DFT results

With DFT (r2SCAN), we obtain for CrP₂ on top of AlGaSb₂(110) an areal energy density of the interface of 1.20 J m-2.
With r²SCAN+rVV10, we obtain for HfO₂(001) (baddeleyite type) covered by Pt(111) an interfacial separation of 1.74 angstrom.
Calculations on the PrOBr(001) (P4/nmm)/NiO(100) (Fm-3m) interface with r²SCAN+rVV10 with HSE06 band edges (remark: 4f levels left out) yield a valence band offset of PrOBr with respect to NiO of -2.19 eV and a conduction band offset of PrOBr with respect to NiO of -1.44 eV.
Calculations on Ti3Pd5 on AlGaN2(10-10) with r²SCAN with HSE06 band edges (remark: this method failed its lab check) yield an electron barrier height of 1.27 eV and a hole barrier height of 2.91 eV.
With r²SCAN+rVV10, we obtain for Sb(0001) (R-3m) on top of GaSb(111)A (F-43m) a closest atomic contact across the interface of 2.75 angstrom and an interface dipole Δ of 0.02 eV.
With DFT (r2SCAN), we obtain for YSn3 on Ge(001) an areal energy density of the interface of 0.27 J m-2.
Calculations on Ba₃TiS₅(001) (I4/mcm) on top of MgGeAs₂(001) (I-42d) with r²SCAN+rVV10 yield a work per unit area to separate the interface into two free surfaces of 0.84 J m-2, a closest atomic contact across the interface of 2.31 angstrom and an interface dipole Δ of -0.52 eV.
With r²SCAN+rVV10, we obtain for NbC(100) (Fm-3m) on top of PbSe(100) (Fm-3m) (remark: this method failed a lab check: work of separation) a work per unit area to separate the interface into two free surfaces of 0.93 J m-2.
With r²SCAN with hybrid band edges, we obtain for amorphous La1O0.91N0.39 on InSb (remark: a learned potential made the glass; this method failed its lab check) a conduction band offset of La₁O₀.₉₁N₀.₃₉ with respect to InSb of 2.077 eV and a valence band offset of InSb with respect to La₁O₀.₉₁N₀.₃₉ of 0.706 eV.
With r²SCAN+rVV10 with HSE06 band edges, we obtain for the ZnS(100) (F-43m)/TiP₂S₆(100) (Fdd2) interface a valence band offset of ZnS with respect to TiP₂S₆ of 1.27 eV and a conduction band offset of ZnS with respect to TiP₂S₆ of 2.35 eV.
With r²SCAN with HSE06 band edges, we obtain for TiFe2 on 4H-SiC(0001) (remark: this method failed its lab check) an electron barrier height of 1.27 eV and a hole barrier height of 1.86 eV.
With DFT (r2SCAN), we obtain for largely disordered CdTa on an amorphous ZrO₂ substrate, with 7 O/nm² at the interface (remark: a learned potential made the glass; this method failed its lab check) an effective work function (EWF) of 4.127 eV.
With r²SCAN+rVV10, we obtain for AgIn₅Se₈(001) (P-42m) on top of PrOBr(001) (P4/nmm) a work per unit area to separate the interface into two free surfaces of 0.36 J m-2, a closest atomic contact across the interface of 3.01 angstrom and an interface dipole Δ of -0.13 eV.
With DFT (r2SCAN), we obtain for Al in place of Ga or In at the interface of TiN(001) on In0.5Ga0.5As(001) (1.44×10¹⁴ per cm²) (remark: the Fermi level reaches a band edge; an idealized interface; this method failed its lab check on Si and Ge) a ΦBn of -0.26 eV and a hole barrier height of 0.55 eV.
With r²SCAN+rVV10, we obtain for TiAl(001) (P4/mmm) on top of CrN(100) (Fm-3m) (remark: this method failed a lab check: work of separation) a work per unit area to separate the interface into two free surfaces of 3.76 J m-2.
With r²SCAN+rVV10 with HSE06 band edges, we obtain for the InAs(110) (F-43m)/BaCeO₃(001) (Pnma) interface a valence band offset of InAs with respect to BaCeO₃ of 2.34 eV and a conduction band offset of InAs with respect to BaCeO₃ of -1.27 eV.
With r²SCAN+rVV10, we obtain for SnO(001) (P4/nmm) on top of ZrS₃(001) (P2₁/m) a work per unit area to separate the interface into two free surfaces of 0.26 J m-2, a closest atomic contact across the interface of 3.77 angstrom and an interface dipole Δ of -0.60 eV.
Calculations on VSi-terminated A15-structured V₃Si(001) covered by Ti(0001) with r²SCAN+rVV10 yield a reversible work per unit area to separate the interface into two free surfaces of 4.58 J m-2, a work of adhesion (capped at twice the metal surface energy) of 4.58 J m-2, a contact angle of 25 degrees and an interfacial separation of 2.12 angstrom.
With r²SCAN+rVV10, we obtain for CaTi₂O₄(001) (Cmcm) on top of Ca₅P₃O₁₂F(10-11) (P6₃/m) (remark: this method failed a lab check: work of separation) a work per unit area to separate the interface into two free surfaces of 1.02 J m-2.
Calculations on rock salt-structured NaF(001) covered by Zr(0001) with r²SCAN+rVV10 yield an interfacial separation of 2.49 angstrom.
Calculations on a MoTe₂/MoSeTe heterobilayer with r²SCAN+rVV10 yield an interface binding energy of 17.13 meV Å⁻², an interlayer spacing of 3.919 angstrom and an interface dipole Δ of 0.044 eV.
Calculations on NiAl(110) (Pm-3m) on top of MoO₂(100) (P4₂/mnm) with r²SCAN+rVV10 yield a work per unit area to separate the interface into two free surfaces of 1.37 J m-2, a closest atomic contact across the interface of 1.77 angstrom and an interfacial contact potential of -1.24 eV.
With DFT (r2SCAN), we obtain for CoSn₂ on top of F-terminated diamond(111) an areal energy density of the interface of -5.18 J m-2.
With r²SCAN+rVV10, we obtain for Ir(110) (Fm-3m) on top of Ga₂Se₃(010) (Cc) (remark: this method failed a lab check: work of separation) a work per unit area to separate the interface into two free surfaces of 2.52 J m-2.